Calculated properties

(0 1 0)-oriented ordered GeS0.5Te0.5 surface (P2_1/m, #11), 4.0-Å-thick slab by HSE06+BSE => electron–hole binding energy of the lowest direct excitonic state 0.488 eV
TeAsCl (P3m1, #156), two-dimensional (2D) nanosheet, 2 ML by HSE06+BSE => electron–hole binding energy of the lowest direct excitonic state 0.301 eV, lowest optically allowed excitonic transition energy 0.888 eV
BaTaSbO6 (P312, #149) by HSE06+BSE => electron–hole binding energy of the lowest direct excitonic state 0.678 eV, n at 589 nm including e–h interaction 2.043
strontium telluride (SrTe) (P6_3/mmc, #194), (10-10) surface plane, 4.0-Å-thick slab by G0W0+BSE => electron–hole binding energy of the lowest direct excitonic state 1.120 eV, lowest optically allowed excitonic transition energy 3.162 eV
Zn3P2O8 (P-1, #2) by HSE06+BSE => electron–hole binding energy of the lowest direct excitonic state 0.761 eV, optical reflectivity at a wavelength of 589 nm 7.536 %, refractive index at a wavelength of 589 nm 1.757
Cs2LiAgCl4 (P4mm, #99) by HSE06+BSE => electron–hole binding energy of the lowest direct excitonic state 1.256 eV, lowest optically allowed excitonic transition energy 3.532 eV, strong optical absorption onset E_onset at 10 μm⁻¹ 3.418 eV, optical reflectivity at a wavelength of 589 nm 8.120 %, refractive index at a wavelength of 589 nm 1.797
LuScC3N6 (R3, #146) by HSE06+BSE (remark: doubtful) => electron–hole binding energy of the lowest direct excitonic state 0.763 eV, lowest optically allowed excitonic transition energy 3.838 eV, n at 589 nm including e–h interaction 2.219
magnesium iodide (MgI2) (P3m1, #156), two-dimensional (2D) nanosheet, 2 ML by G0W0+BSE => electron–hole binding energy of the lowest direct excitonic state 0.806 eV, lowest optically allowed excitonic transition energy 5.608 eV